Within HSE06, Al2SrSi2 in P-3m1, trigonal is found to have a calculated band-gap energy of 0.00 eV.
Within r2SCAN, MnRu6Si5 in P-3m1 is found to have a calculated band-gap energy of 0.00 eV.